Compound, System, Theory, Remark, Result
Ru(0001)-(2×2) with 0.25 ML of O in hcp sites, "C atom (bonded to 3 H and C; one of 2 alike) of intact adsorbed 3-hexyne, 0.99 nm⁻² coverage", r2SCAN ΔSCF on r2SCAN+rVV10 geometries, "its lab check passed, but had no case like this", "C 1s binding energy (referenced to the Fermi level, calibrated to one measured line) 284.36 eV"
pristine surface of amorphous InGaZnO4, "C atom (bonded to 3 H and C; C-C 1.54 Å) of intact adsorbed GaEt3, 0.86 nm⁻² coverage", r2SCAN ΔSCF on r2SCAN+rVV10 geometries, "its lab check passed, but had no case like this; one small patch, and a learned potential made the glass; partly dissociated, with a bond stretched by over 18%; at best metastable, as a reacted form is lower", BE(C 1s) relative to E_vac of the surface prior to adsorption (single-line experimental calibration) 290.93 eV
clean (001) face of TiSi2 in the C54 structure, "C atom (bonded to H, C and N) of intact adsorbed pyridine, 0.64 nm⁻² coverage", PBEsol ΔSCF on r2SCAN+rVV10 geometries, "its lab check passed, but had no case like this; the thin slab distorts; the surface is metastable, as it has a lower form", "C 1s binding energy (referenced to the Fermi level, calibrated to one measured line) 284.85 eV"
gaseous fluoromethane (CH3F), "C atom (bonded to 3 H and F), isolated molecule", PBEsol ΔSCF on r2SCAN+rVV10 geometries, -, carbon 1s ionisation energy referred to the vacuum level and calibrated against one measured line 293.54 eV; C 1s BE shift from C with 4 bonded H neighbors in CH4 vapor 2.70 eV
amorphous HfO2 with a surface OH density of 6.7 nm⁻², "C atom (in C3H7Cl2Si; bonded to 2 H, C and Si) of reacted Si(nPr)Cl3 (split into C3H7Cl2Si (on O) and Cl (on Hf)), 0.84 nm⁻² coverage", HSE06 ΔSCF on r2SCAN+rVV10 geometries, "its lab check passed, but had no case like this; one small patch, and a learned potential made the glass; other products may be lower", BE(C 1s) relative to E_vac of the surface prior to adsorption (single-line experimental calibration) 288.99 eV
amorphous SiO2 with a surface OH density of 4.1 nm⁻², "C atom (in a molecule with no bond to the surface; bonded to 3 H and C) of intact adsorbed Si(nPr)Cl3, 0.69 nm⁻² coverage", r2SCAN ΔSCF on r2SCAN+rVV10 geometries, "its lab check passed, but had no case like this; one small patch, and a learned potential made the glass; the surface is metastable, as it has a lower form", BE(C 1s) relative to E_vac of the surface prior to adsorption (single-line experimental calibration) 289.49 eV
pristine W(110), "C atom (bonded to H and 2 C, and to 2 W of the surface; C-C 1.46 to 1.47 Å, C-surface W 2.43 to 2.45 Å; one of 2 alike) of intact adsorbed PhSH, 0.88 nm⁻² coverage", PBEsol ΔSCF on r2SCAN+rVV10 geometries, "its lab check passed, but had no case like this; at best metastable, as a reacted form is lower", "C 1s binding energy (referenced to the Fermi level, calibrated to one measured line) 284.85 eV"
H-covered Si(100)-p(2×1) with all dimers doubly occupied (one H per dimer Si), "C atom (in C6H19AlN3; bonded to 3 H and N; C-N 1.45 Å; one of 4 alike) of reacted Al(NMe2)3 (turned into C6H19AlN3 (with H from the slab, on Si)), 0.85 nm⁻² coverage", PBEsol ΔSCF on r2SCAN+rVV10 geometries, "its lab check passed, but had no case like this; other products may be lower", BE(C 1s) relative to E_vac of the surface prior to adsorption (single-line experimental calibration) 290.15 eV